Ba4PtO6 in R-3c | r²SCAN (on a learned potential's structures, which DFT didn't relax again where its forces were small, with any size correction from that potential's own relaxations) | migration energy E_m of Cu_i along the easiest route 0.889 eV